DFT results

compound  theory  remark  work of separation [J/m²]  work of adhesion (at most twice the metal's surface energy) [J/m²]  contact angle [degrees]
Au (111) deposited on WO₃ (010)  r2SCAN+rVV10  this method failed a lab check: a work of adhesion's change between two substrates  0.400  0.401  132